{"formula": "amorphous mixed oxide of indium, gallium and zinc in the atomic proportions 2:1:3", "case": "O atom (bonded to 2 In and 1 Zn; 1.54 Å from the defect) at interstitial H (charge +1; as a hydroxyl; nearest metals Zn at 2.4 Å, Zn at 2.4 Å, In at 2.7 Å, In at 2.8 Å and In at 2.8 Å)", "xc": "r2SCAN", "remark": "such values missed their lab check; a learned potential made the glass", "C_Q(¹⁷O) [MHz]": 4.16, "quadrupolar asymmetry": 0.67}
{"formula": "loss of one H atom from adsorbed SiH3I to the surface, forming SiH2I* and H*, on Si-terminated NiSi2(111)", "xc": "rev-vdW-DF2", "remark": "this method missed its lab check", "activation barrier relative to the adsorbed reactant [eV]": 0.49, "transition-state energy referenced to the vapor-phase reactant [eV]": 0.10}
{"formula": "monoclinic ZrO2", "case": "point defect Sn_Zr, neutral, 1e20 defects/cm³, averaged over directions", "xc": "r²SCAN + T-matrix and Boltzmann transport", "remark": "this method missed its lab check; the host's anharmonic force constants fit less well than usual", "LTC at 300 K with the defect modelled solely by its mass difference ΔM [W/(m·K)]": 10.7, "lattice thermal conductivity at 300 K with defect scattering from force-constant changes only [W/(m·K)]": 10.0}
{"formula": "HBr on an amorphous Al2O3 film surface with [OH] = 7.2 nm⁻²", "case": "coverage 0.90 per nm², intact", "xc": "rev-vdW-DF2//r²SCAN+rVV10", "remark": "not checked against measurements; one small patch, and a learned potential made the glass; the surface is metastable, as it has a lower form; at best metastable, as a reacted form is lower in r2SCAN+rVV10", "E_ads (negative for stable adsorption) [eV]": -0.47}
{"formula": "a free-standing (111) film of 5 cation layers cut from monoclinic (P21/c) HfO2", "case": "with 4 H2O taken up on each face per 49 Å² cell", "xc": "one-shot HSE06 on r²SCAN+rVV10 orbitals and geometries", "remark": "not checked against measurements; sensitive to the arrangement of H; the k-mesh can miss a band edge", "E_vac − E_CBM(bulk) averaged over both faces [eV]": 1.29}
{"formula": "single tungsten adatom on Mo(110) whose surface layer is a quarter Si", "xc": "RPBE", "remark": "the same calculation in r2SCAN+rVV10 missed its lab check on metal adatoms; the added element's arrangement is assumed", "atomic adsorption energy with respect to the isolated atom (negative means binding) [eV]": -5.676}
{"formula": "InGaZnO4 (indium gallium zinc oxide)", "sg": "P2/m, no. 10", "case": "nearest-neighbor Mg_Zn–V_Zn pair, Ga and Zn ordered in rows, charge -2, atom: Ga with 5 O at 1.87 to 2.03 Å, 3.1 Å from the defect", "xc": "r2SCAN", "QTAIM atomic charge of Ga in the ground state [e]": 1.93, "defect-induced change in the Bader charge on gallium [e]": 0.00}
{"formula": "gas-phase dissociative ionization e⁻ + Si(CH2SiMe3)Cl3 → SiCl3 + CH2SiMe3⁺ (rearranged) + 2 e⁻", "xc": "ωB97M-V//ωB97X-D3(BJ)", "remark": "not checked against measurements", "thermochemical threshold E_th(0 K) [eV]": 10.49}
{"formula": "N at the (11-23)[1-100] symmetric tilt grain boundary in hcp Ru", "case": "1.21 solute atoms per nm²", "xc": "r2SCAN", "remark": "this method missed its lab check", "segregation energy at the most stable site, relative to the most stable site in bulk Ru (negative = bound) [eV]": -1.55}
{"formula": "P substituting for one Ti atom at a depth of 0.2 Å in Si/Ti-terminated Ti5Si3(0001)", "case": "P relaxes off the site", "xc": "rev-vdW-DF2", "z(P) − z(top atoms of clean surface) [Å]": -0.97, "displacement Δr of P from its nominal lattice site [Å]": 1.81, "P–Ti nearest-neighbour distance [Å]": 2.34, "QTAIM charge of P [e]": -1.27, "maximum relaxation distance of any host atom [Å]": 0.23}
{"formula": "a-Si3N4 with 4.3 NH2/nm² and 4.3 NH/nm²", "case": "reaction NH2* + nPrCOOH → C4H7O2* + NH3 (nPrCOOH = butanoic acid), 1.16 nm² cell", "xc": "ωB97M-V//r²SCAN+rVV10", "remark": "r2SCAN+rVV10 missed its lab check on barriers; its edge-sharing tetrahedra may be unusually reactive; one patch of a glass that a learned potential made; the slab has a lower form", "E_TS − E_IS, with the adsorbed state as initial state (IS) [eV]": 0.87, "transition-state energy relative to the separated reactants [eV]": -0.21}
{"formula": "an isolated pair of neutral Ne and Pd atoms", "case": "lowest electronic state found, positive if the Pd end is positive", "xc": "scalar-relativistic r²SCAN", "dipole moment μ at an interatomic distance of 0.5 Å [D]": 1.16, "dipole moment μ at an interatomic distance of 0.6 Å [D]": -0.25, "dipole moment μ at an interatomic distance of 0.7 Å [D]": -1.89, "dipole moment μ at an interatomic distance of 0.8 Å [D]": -2.91, "dipole moment μ at an interatomic distance of 0.9 Å [D]": -3.50, "dipole moment μ at an interatomic distance of 1 Å [D]": -3.48}